Q: What does PBEsol on HSE06 geometries give for Sc on Al's site next to a vacancy of Al in wurtzite AlN (space group P63mc) (charge -1, spin 1, about Cs symmetry, nucleus: Al with 4 N at 1.87 to 1.89 Å, 1.87 Å from the atom with the most spin, mean of 2 alike)?
A: The ²⁷Al quadrupolar coupling constant is 3.03 MHz and the site spin magnetisation (Voronoi-cell integration) is 0.000 electrons.